First-principles data

| Crystal | Space group | System | Functional | Remark | Result |
|---|---|---|---|---|---|
| the reaction Ru(CH2CHCH2)2(cod)(g) + 3 H2(g) → Ru(s) + 7 C2H4(g) | - | cod: 1,5-cyclooctadiene | ωB97M(2) with measured sublimation enthalpies | the same calculation in ωB97M-V missed its lab check | reaction enthalpy at 298 K 2.14 eV |
| gas-phase dissociative electron attachment e⁻ + Sc(MeCp) → Sc + MeCp⁻ | - | - | r²SCAN-D4//ωB97X-D3(BJ) | not checked against measurements | thermochemical threshold E_th(0 K) 2.33 eV |
| hydrolytic cleavage of the Ge-Ge bond of GeH2F-GeH3 in liquid water (cluster model for Ge) | - | microsolvated by 3 additional waters, in pure water, associative channel | PBE0-D3(BJ)/SMD//B3LYP-D4 | this method missed its lab check; in ωB97M-V/SMD it lies below a neighboring minimum, so is no barrier from that side | ΔG(separated reactants → TS1) for Ge-O formation with 2 H transfers at 25 °C 77.5 kJ/mol; free energy of the H-transfer transition state TS3 relative to the isolated reactants at 25 °C 128.0 kJ/mol |
| wurtzite AlN alloyed with Sc at 41.7% of the cation sites | - | fully relaxed, single Al28Sc20N48 SQS | r2SCAN meta-GGA | - | lattice parameter a 3.307 angstrom; lattice parameter c 5.009 angstrom |
| a-Zn2SiO4 | - | reaction Si-O + HF → Si-F + H-O of one molecule with one Si-O bond, at one 1.65 Å bond picked for a low product, with the attacked Si bonded to 4 O, and the leaving O to 1 Si and 2 Zn at angles of 119° and 123° to the bond, in the product | r²SCAN+rVV10 | a learned potential made the glass; other bonds change too; the molecule splits at another bond first | distance between the attacked Si and the leaving O 3.29 angstrom; d(Si–F) between the attacked atom and the F from the molecule 1.63 angstrom; r(F_mol···H_transferred) 3.07 angstrom; d(O_leaving–H_transferred) 0.97 angstrom |
| V_O+2H complex in a-InGaO (In:Ga = 1:5) | - | - | DD-PBE0 | a learned potential made the glass; not checked against measurements | standard deviation over sites of the reaction energy per H for filling the vacancy from H2 gas, charge state 0 empty and 0 filled, Fermi level at the CBM 0.09 eV; standard deviation over sites of the reaction energy per H for filling the vacancy from H2 gas, charge state +2 empty and 0 filled, Fermi level at the CBM 0.41 eV |
| a-Nb2O5 | - | one Ne atom, site of lowest insertion energy in one supercell, nearest atom of the unperturbed glass 2.89 Å from its center, tightest contact Ne–O 2.91 Å, thermal motion neglected | r²SCAN+rVV10 | a learned potential made the glass | Bader charge on Ne -0.02 e; displacement of the most displaced atom of the amorphous host 0.01 angstrom; energy cost of deforming the glass 0.00 eV |
| gas-phase ligand exchange between Ta(CH3)3Cl2 and SiH2Cl2 to form Ta(CH3)2Cl3 and SiH2ClCH3 | - | - | transition-state theory with Eckart tunneling on r²SCAN-D4//ωB97X-D3(BJ) | not checked against measurements | log10 k at 100 °C (high-pressure limit, k in cm³ molecule⁻¹ s⁻¹) -35.7; log10 k at 200 °C (high-pressure limit, k in cm³ molecule⁻¹ s⁻¹) -31.4; log10 k at 300 °C (high-pressure limit, k in cm³ molecule⁻¹ s⁻¹) -28.6; log10 k at 400 °C (high-pressure limit, k in cm³ molecule⁻¹ s⁻¹) -26.5 |
| a-GaZnO (Ga:Zn = 1:1) | - | O vacancy (charge +1; the missing O was bonded to 2 Ga and 1 Zn; nearest metals Ga at 1.8 Å, Zn at 2.0 Å, Ga at 2.7 Å, Ga at 3.5 Å and Ga at 3.6 Å) | HSE06 on r²SCAN geometries | not checked against measurements; a learned potential made the glass; this form is never the stable one in HSE06 | rms EPR linewidth ΔB_rms (whole pattern, In, Ga and H hyperfine structure) 109.5 mT; RMS field spread σ_B of the whole In, Ga and H EPR hyperfine pattern about its center of gravity (largest single-nucleus contribution excluded) 1.2 mT; spin PR (fraction of the ~160-atom supercell) 0.024 |
| reaction (Cp)* → CHCHCHCHCH* on Si-terminated NbSi2(10-12) | - | - | rev-vdW-DF2 | - | r‡(C–C), breaking bond 2.03 angstrom; abs(ν_imag) at the TS, rigid slab 412 1/cm; transition-state net Bader charge of the adsorbate -1.48 e; zero-point energy correction to the forward activation energy -0.09 eV |
| quartz (SiO2) | P3_221 | silicon-site gold (AuSi), overall spin moment 1 μB when the defect charge is -2, 0 μB when it is -3, metastable arrangement when it is -2 | HSE06 hybrid DFT | an unsure charge correction; such values missed their lab check | Franck–Condon relaxation energy in charge state -2 after a vertical transition from charge state -3 1.34 eV; Franck–Condon relaxation energy in charge state -3 after a vertical transition from charge state -2 1.53 eV |
| (001) SrTiO3/SrHfO3 perovskite SL | - | 1 and 1 cation planes in turn, stress-free, space group Pc, pseudocubic axes a ≤ b | GGA-PBEsol | the same calculation in PBEsol on the r2SCAN+rVV10 structure missed its lab check; its symmetry isn't settled | clamped-ion permittivity ε_∞,a 5.01; high-frequency relative permittivity ε_∞ in the b direction 5.01; electronic (ion-clamped) permittivity along c 5.17 |